First-principles data

the aqueous cleavage of the Si-N bond of Si(OH)3-NH2 (a cluster model of silicon nitride) by water, 4 further explicit waters, in pure water, associative path | ωB97M-V/SMD//B3LYP-D4 (remark: this method missed its lab check; ωB97M-V's Si-N barriers are far below those from measured etch rates) | gas-phase ΔE_el part of the activation Gibbs energy at 25 °C -18.6 kJ mol⁻¹ | continuum solvation correction ΔΔG_solv to the free-energy barrier at 25 °C 8.6 kJ mol⁻¹ | zero-point component ΔE_ZPE of the Gibbs activation energy at 25 °C 10.5 kJ mol⁻¹ | thermal enthalpy term in the activation free energy at 25 °C -7.3 kJ mol⁻¹ | entropic component of the activation free energy (−TΔS, 25 °C) 62.4 kJ mol⁻¹